Simulation summary

crystal  symmetry  system  theory  nearest He–Zr separation [Å]  nearest He–Si separation [Å]  distance between the He atom and the closest Zr site of the perfect lattice [Å]  jump length of He [Å]
zirconium disilicide (ZrSi₂)  No. 63  migration of the He interstitial, rate-limiting transition state for 3D diffusion, He with 1 Zr and 2 Si neighbors  r2SCAN meta-GGA  1.80  2.13  1.54  3.34